{"compound": "adsorbate-free Ru (0001) facet", "system": "C atom (in C8H24N4Ta; bonded to 3 H and N; one of 8 alike) of reacted Ta(NMe2)5 (split into C8H24N4Ta (on Ru) and C2H6N (on Ru)), at a coverage of 0.99/nm²", "method": "RPBE ΔSCF on r²SCAN+rVV10 geometries", "remark": "its lab check passed, but had no case like this; other products may be lower", "C 1s core-level binding energy (CLBE, Fermi-level reference, aligned to one measured peak) [eV]": 285.61}